Computed values

With hybrid DFT (HSE06), we obtain for BaPdSn2Si (I4mm) a calculated band gap of 0.00 eV.